DFT results

H interstitial near the amorphous HfO₂/monolayer WS₂ interface, z = 5.6 Å into a-HfO₂ (z = 0 at interface 2), nearest bonded atoms 1 O at q = +1 and 3 Hf at q = -1 by r2SCAN+rVV10 (remark: one site in one model; a metastable level in HSE06; the H stays a proton, with its electrons on the stack's own atoms; the same calculation in HSE06 missed its lab check) => trap energy above the valence band of 1L WS₂, 0/-1 transition 0.28 eV